V3TaN (space group Pm-3m) / PBEsol / lowest optical phonon frequency at Γ (imaginary shown as negative): 174.1 cm⁻¹
MoNi (space group Pmma) / LDA / lowest optical phonon frequency at Γ (imaginary shown as negative): 78.13 cm⁻¹
MgAgSe2O6 (space group C2/m), +1.2% strain applied along the [100] axis / PBEsol / lowest optical phonon frequency at Γ (imaginary shown as negative): 98.67 cm⁻¹
Au4Ag2ZnCd (space group I4/mmm), +1% strain applied along the [110] axis / PBEsol / lowest optical phonon frequency at Γ (imaginary shown as negative): 56.24 cm⁻¹